Simulation summary

Task: estimate the PBEsol on rescaled r2SCAN geometries result for a free-standing (100) slab, 1.22 nm thick, of PtAl (P213, cubic) (10 atomic planes, top and bottom both Al/Pt-terminated, each 0.92 Å from the next Al/Pt layer inward as cut, ordered overlayer of 4.2 F adatoms per nm² on the upper surface) (remark: not checked against measurements).
Answer: adsorption energy per F atom relative to ½ F2 (negative = bound, no ZPE) -3.87 eV